DFT results

Compound  Symmetry  Functional  Result
BaGe2Cl6  P-3  r²SCAN+rVV10  ω_max(Γ) without LO-TO splitting 288 cm-1
LiN  No. 71  r²SCAN  ω_max(Γ) without LO-TO splitting 1538 cm-1; wavenumber of the softest optical phonon 185 cm-1; rms vibrational wavenumber 557 cm-1
BaNiO₂  No. 63  r²SCAN+U  ω_max(Γ) without LO-TO splitting 600 cm-1; frequency ω of the phonon with the highest Raman intensity 343 cm-1; dS/dΩ of the strongest Raman line with ω > 50 cm⁻¹ 948.1 10⁻⁹ per cm and steradian; combined scattering efficiency of all Raman peaks above 50 cm⁻¹ (longitudinal optical phonons omitted) 1573.5 10⁻⁹ per cm and steradian; Raman peak area ratio A_strongest/A_total for non-LO modes above 50 cm⁻¹ 60 %
AgLi₈Sr  No. 166  r²SCAN  ω_max(Γ) without LO-TO splitting 350 cm-1; wavenumber of the softest optical phonon 43 cm-1; vibrational frequency of strontium moving in phase with its own copies 66 cm-1
BrN₃Rb₂  No. 26  r²SCAN  ω_max(Γ) without LO-TO splitting 2129 cm-1; position of the strongest Raman peak between 120 and 400 cm⁻¹ 175 cm-1; scattering efficiency S of the strongest band at Raman shifts from 120 to 400 cm⁻¹ 115.5 10⁻⁹ per cm and steradian; differential Raman cross-section per unit volume summed over all non-LO lines between 120 and 400 cm⁻¹ 201.9 10⁻⁹ per cm and steradian; integrated intensity of the strongest Raman peak between 120 and 400 cm⁻¹ relative to the whole spectrum 18 %
H₂PdRh  No. 166  r²SCAN  ω_max(Γ) without LO-TO splitting 725 cm-1; wavenumber of the softest optical phonon 63 cm-1; vibrational frequency of hydrogen moving in phase with its own copies 552 cm-1
Ba₃Nb₂O₁₀Ti  No. 63  r²SCAN  ω_max(Γ) without LO-TO splitting 825 cm-1
Cl₅KSr₂  No. 140  r²SCAN+rVV10  ω_max(Γ) without LO-TO splitting 235 cm-1; frequency ω of the phonon with the highest Raman intensity 186 cm-1; dS/dΩ of the strongest Raman line with ω > 50 cm⁻¹ 24.0 10⁻⁹ per cm and steradian; combined scattering efficiency of all Raman peaks above 50 cm⁻¹ (longitudinal optical phonons omitted) 49.4 10⁻⁹ per cm and steradian; Raman peak area ratio A_strongest/A_total for non-LO modes above 50 cm⁻¹ 49 %
As₂BaHfO₈  No. 12  r²SCAN  ω_max(Γ) without LO-TO splitting 960 cm-1; position of the strongest Raman peak between 700 and 1400 cm⁻¹ 893 cm-1; scattering efficiency S of the strongest band at Raman shifts from 700 to 1400 cm⁻¹ 104.9 10⁻⁹ per cm and steradian; differential Raman cross-section per unit volume summed over all non-LO lines between 700 and 1400 cm⁻¹ 221.6 10⁻⁹ per cm and steradian; integrated intensity of the strongest Raman peak between 700 and 1400 cm⁻¹ relative to the whole spectrum 24 %
BaCu₂Sb₂  No. 129  r²SCAN+rVV10  ω_max(Γ) without LO-TO splitting 172 cm-1; wavenumber of the softest optical phonon 32 cm-1; vibrational frequency of barium moving in phase with its own copies 92 cm-1
P₃Rh₄Sr  No. 123  r²SCAN  ω_max(Γ) without LO-TO splitting 395 cm-1; wavenumber of the softest optical phonon 70 cm-1; vibrational frequency of strontium moving in phase with its own copies 95 cm-1
LaPt2Ag3  P6/mmm  r²SCAN  ω_max(Γ) without LO-TO splitting 245 cm-1; wavenumber of the softest optical phonon 43 cm-1; vibrational frequency of lanthanum moving in phase with its own copies 76 cm-1